Computed values

Q: What does HSE06 on r2SCAN geometries give for an O atom (neighbours Ga at 1.85 Å (which has 4 O), Ga at 1.87 Å (4 O), Ga at 1.92 Å (4 O); 3.99 Å from the defect) at an O vacancy (charge +2; the missing O was bonded to 2 Ga and 1 Zn; nearest metals Ga at 2.1 Å, Zn at 2.1 Å, Ga at 2.5 Å, Zn at 2.8 Å and Ga at 3.1 Å) in amorphous Ga-Zn-O with Ga:Zn = 2:1 (remark: such values missed their lab check; a learned potential made the glass; includes a lasting rearrangement of the glass)?
A: The quadrupole coupling C_Q of ¹⁷O is 5.73 MHz and the field-gradient asymmetry η is 0.33.